r2SCAN+rVV10 run on Cu3BeI5 (P1) finished: crystallographic density D_x = 5.36 g/cc, E_compound − E_competing phases = 28 meV atom⁻¹, cohesive energy (E_coh) = 2.93 eV/atom
r2SCAN+U run on CoLi2SiO4 (Cm) finished: enthalpy of formation = -2.42 eV/atom
r2SCAN+rVV10 run on indium gallium bismuth antimonide InGa3BiSb3 (R3m) finished: crystallographic density D_x = 6.07 g/cc, E_compound − E_competing phases = 28 meV atom⁻¹, cohesive energy (E_coh) = 2.97 eV/atom, density of states at the Fermi level = 0.00 per eV per atom
DFT-r2SCAN run on Mg-Ni compound MgNi8 (I4/mmm) finished: crystallographic density D_x = 8.25 g/cc, E_compound − E_competing phases = 60 meV atom⁻¹, cohesive energy (E_coh) = 4.32 eV/atom, density of states at the Fermi level = 1.03 per eV per atom
DFT-r2SCAN run on tungsten rhenium oxide WRe2O6 (Pbcn) finished: bulk modulus B_0 = 287 GPa
DFT-r2SCAN run on ScZrMnNi3 (R3m) finished: largest local moment = 3.14 Bohr magnetons, volume magnetization μ_0M = 0.42 T, absolute value of the spin polarization at E_F = 2 %, energetic preference for ferromagnetism over the lowest-lying alternative ordering = 62 meV per magnetic atom
G₀W₀@r2SCAN run on K3B13H16 (R3) finished: calculated direct QP gap (G₀W₀+SOC) = 8.32 eV, calculated offset of the smallest direct gap above the band gap in G0W0 with SOC = 0.00 eV
DFT-HSE06 run on HfMoO7Te (P-3) finished: calculated E_g = 5.12 eV